monoclinic zirconium dioxide [P21/c], Cl–N complex (Cl_{O}–N_{O}), charge +1, spin 1/2, on the O site with 3 Zr at a mean 2.09 Å and the O site with 3 Zr at a mean 2.09 Å, about C1 symmetry, nucleus: Zr with 5 O at 2.05 to 2.19 Å, 1 N at 2.23 Å and 1 Cl at 2.45 Å, 2.23 Å from the atom with the most spin by hybrid DFT (HSE06) (remark: this charge is never the stable one; the isotropic part lacks core polarization) => axial ⁹¹Zr hyperfine coupling b (A∥ = a + 2b) 0.53 MHz
ZrSiO4 (zirconium silicate) [I41/amd], oxygen divacancy (V_{O}–V_{O}), charge +1, spin 1/2, about C2v symmetry, nucleus: Zr with 7 O at 2.05 to 2.25 Å, 3.7 Å from the atom with the most spin, mean of 2 alike by PBEsol on HSE06 geometries (remark: hardly checked against measurements for such a metal; the orbital term is left out, and may be large; the isotropic part lacks core polarization) => axial ⁹¹Zr hyperfine coupling b (A∥ = a + 2b) -5.59 MHz
wurtzite aluminum nitride [P63mc], Sc–Zr complex (Sc_{Al}–Zr_{Al}), charge -1, spin 1, about Cs symmetry, nucleus: Zr with 5 N at 2.09 to 2.71 Å, part of the defect and with the most spin by DD-PBE0 on HSE06 geometries (remark: hardly checked against measurements for such a metal; the orbital term is left out, and may be large; the isotropic part lacks core polarization) => axial ⁹¹Zr hyperfine coupling b (A∥ = a + 2b) -6.88 MHz
alpha-quartz SiO2 [P3221], P on Si's site next to Zr on Si's site, charge 0, spin 1/2, about C1 symmetry, nucleus: Zr with 5 O at 1.92 to 2.76 Å, part of the defect, 3.15 Å from the atom with the most spin by r²SCAN on HSE06 geometries (remark: this charge is never the stable one; the isotropic part lacks core polarization; in a test radical the isotropic part was over 25% off the all-electron value) => axial ⁹¹Zr hyperfine coupling b (A∥ = a + 2b) 0.29 MHz
monoclinic hafnia [P21/c], Zr–O complex (Zr_{Hf}–O_{i}), charge +1, spin 1/2, about C1 symmetry, nucleus: Zr with 8 O at 2.10 to 2.29 Å, part of the defect, 2.18 Å from the atom with the most spin by hybrid DFT (HSE06) (remark: this charge is never the stable one; the isotropic part lacks core polarization) => axial ⁹¹Zr hyperfine coupling b (A∥ = a + 2b) -0.30 MHz
HfZrO4 [Pc], Al on Hf's site next to Al on Zr's site, polar orthorhombic phase, Hf and Zr in alternate (001) planes, charge -1, spin 1/2, about C1 symmetry, nucleus: Zr with 7 O at 2.01 to 2.40 Å, 2.4 Å from the atom with the most spin by r²SCAN on HSE06 geometries (remark: this charge is never the stable one; the isotropic part lacks core polarization; in a test radical the isotropic part was over 25% off the all-electron value) => axial ⁹¹Zr hyperfine coupling b (A∥ = a + 2b) -0.32 MHz